Calculated properties

1. cubic Ra2AcOsO6 [Fm-3m, no. 225]: HSE06 computed bandgap energy 2.1 eV
2. monoclinic Rb2V3Cl8 [C2/m, no. 12]: HSE06 computed bandgap energy 4.1 eV